Within r2SCAN, orthorhombic Zn6PtNi in Fmmm is found to have a reflectivity at 450 nm of 61 %, a reflectivity at 550 nm of 67 %, a reflectivity at 633 nm of 67 % and a reflectivity at 650 nm of 68 %.
tetragonal GaPdZr4 in I422 was studied in r2SCAN, where its abs. cross section per particle volume (small sphere in water, 400–700 nm) equals 17 μm²/μm³ and its abs. cross section per particle volume (small sphere in water, 700–1350 nm) equals 4.2 μm²/μm³.
Within r2SCAN, Ca2CdN2 in I4/mmm is found to have a principal EFG component Vzz at the Ca site of 4.83 ×10²¹ V/m², an asymmetry parameter of the electric field gradient at Ca of 0.00, an unsigned quadrupole coupling constant (QCC) of Ca of 4.76 MHz, a highest pure quadrupole resonance frequency of calcium of 1.02 MHz, a principal EFG component Vzz at the Cd site of -38.7 ×10²¹ V/m² and an asymmetry parameter of the electric field gradient at Cd of 0.00.
Within r2SCAN, trigonal VTiP2 in P-3m1 is found to have an unsigned quadrupole coupling constant (QCC) of V of 3.83 MHz, a highest pure quadrupole resonance frequency of vanadium of 0.816 MHz, a principal EFG component Vzz at the P site of 0.20 ×10²¹ V/m² and an asymmetry parameter of the electric field gradient at P of 0.84.
triclinic HgCuNa2Cl6 in P1 was studied in r²SCAN+U+rVV10, where its formation energy per atom equals -1.3 eV per atom.
Within r²SCAN+rVV10, C10H22Cl4Se2Sn in C2/c is found to have a principal EFG component Vzz at the Sn site of -1.49 ×10²¹ V/m², an asymmetry parameter of the electric field gradient at Sn of 0.97, a principal EFG component Vzz at the Se site of -29.4 ×10²¹ V/m² and an asymmetry parameter of the electric field gradient at Se of 0.84.
monoclinic CuPt5Ti6 in C2/m was studied in r2SCAN, where its total magnetic moment per atom equals 0.0 μ_B/atom.
Within r²SCAN+rVV10, tetragonal YCeO2I2 in P4mm is found to have a DOS effective mass md* of the conduction band of 3.4 m_e, an effective density of states at the conduction band edge at room temperature of 1.6e+20 cm⁻³, a ΔE to next CB (same spin) of 0.14 eV, a hole DOS mass mdh of 20 m_e, an effective density of states in the valence band at room temperature of 2.3e+21 cm⁻³ and an energy separation to the next valence band of the same spin of 2.32 eV.
Within r2SCAN, orthorhombic Zr2Hf3Mg2 in Cmmm is found to have a N(EF) of 0.84 per eV per atom.
Within r²SCAN+rVV10, monoclinic AgRbCsCl3 in P2_1/m is found to have a volume per atom of 35 Å^3/atom.
Within r2SCAN, tetragonal ZnNb4Ta3 in P4/mmm is found to have a shortest Nb–Zn bond length of 2.76 angstrom and a shortest Ta–Nb bond length of 2.85 angstrom.
Within r2SCAN, CaLa2PtAl3Ge2 in Amm2 is found to have a Ge 4p partial density of states at the Fermi level per eV per Ge atom of 0.16.